First-principles data

crystal	symmetry	system	theory	volume per atom [Å³/atom]
spinel cadmium gallium oxide	-	under uniaxial strain of -1% in the [110] direction	PBE	11.9
O8SiZr3	R-3m	-	SevenNet-0 (machine-learned potential)	10.6
GeO4Si	P321	-	SCAN	16.7
WPt	Pmma	-	EAM (force field)	16.8